Calculated properties

With SCAN, we obtain for Ta2Nb2Cr3 (space group P3m1) (remark: doubtful: it includes the strain energy of another functional's geometry) a ΔH_mix relative to Ta4Cr3 (P6/mmm) and Nb4Cr3 (P6/mmm) of 0.449 meV per atom.